{"compound": "Zr2RhAu6(010) surface", "space_group": "C2/m", "system": "3.8 Å film", "method": "HSE06", "work function [eV]": 4.7}
{"compound": "AgCu2PS4", "space_group": "Pmn21", "system": "Sn substituting for Cu, 1 in 8", "method": "r2SCAN", "net spin moment of the cell [μB]": 1, "largest spin moment on one atom [μB]": 0.201}